Simulation summary

At the GFN1-xTB (tight binding) level, CdZnGa4O8 (space group F-43m, #216) (remark: without LO-TO splitting) shows a top zone-centre optical mode of 530 1/cm. According to r2SCAN, Pb2SO5 (space group C2/m, #12) (remark: without LO-TO splitting) has a top zone-centre optical mode of 1092 1/cm. At the BLYP level, pyrite-type osmium disulfide (space group Pa-3, #205) (remark: without LO-TO splitting) shows a top zone-centre optical mode of 418 1/cm. According to PBE, HfZrSe4 (space group I-4m2, #119) (pressure: 4.5 GPa) (remark: without LO-TO splitting) has a top zone-centre optical mode of 222 1/cm. At the PET-OMAD-S (machine-learned potential) level, hexagonal niobium diboride ((0001) in-plane biaxial strain of +1.2%) (remark: without LO-TO splitting) shows a top zone-centre optical mode of 732 1/cm. At the MACE-MPA-0 (machine-learned potential) level, CaMg4Ta (space group P-6m2, #187) (remark: without LO-TO splitting) shows a top zone-centre optical mode of 318 1/cm. At the vdW-DF-C09 level, scacchite (manganese chloride) (lattice parameters set to CdCl2 values) (remark: without LO-TO splitting) shows a top zone-centre optical mode of 230 1/cm. In experiments on unstrained MnCl2 (R-3m), the highest zone-centre phonon is 234.5 cm⁻¹ (298 K, A1g mode, Raman). According to PET-OMat-S (machine-learned potential), Ni4PdCuSn2 (space group R-3m, #166) (remark: without LO-TO splitting) has a top zone-centre optical mode of 226 1/cm. According to vdW-DF-cx, RbCdSb (space group P4/nmm, #129) (remark: without LO-TO splitting) has a top zone-centre optical mode of 147 1/cm. At the GFN1-xTB (tight binding) level, rock-salt titanium carbide (remark: without LO-TO splitting) shows a top zone-centre optical mode of 381 1/cm. At the r2SCAN level, D022 tantalum trialuminide (remark: without LO-TO splitting) shows a top zone-centre optical mode of 369 1/cm. At the PBE+D3(BJ) level, 1T-nickel ditelluride (uniaxially strained by -3% along [0001]) (remark: without LO-TO splitting) shows a top zone-centre optical mode of 223 1/cm. According to GFN1-xTB (tight binding), zinc-blende germanium carbide (space group F-43m, #216) (uniaxially strained by +1.2% along [111]) (remark: without LO-TO splitting) has a top zone-centre optical mode of 598 1/cm. According to PBEsol, perovskite cesium calcium fluoride (remark: without LO-TO splitting) has a top zone-centre optical mode of 367 1/cm. According to PET-OMAD-S (machine-learned potential), CdSbScS4 (space group I-4, #82) (remark: without LO-TO splitting) has a top zone-centre optical mode of 343 1/cm. According to PET-OMAD-S (machine-learned potential), YSc4InN6 (space group C2/m, #12) (remark: without LO-TO splitting) has a top zone-centre optical mode of 614 1/cm.